First-principles data

hybrid DFT (HSE06) run on orthorhombic H1 O1 Rb1 (Cmc2₁), (110) face, H-terminated, with O beneath, from the bulk band edges finished: ionization energy = 5.4 eV